Calculated properties

CsAgO2 (space group C2/c) was studied in HSE06, where its mean Cs-site bond distance (CN = 6) equals 3.147 Å.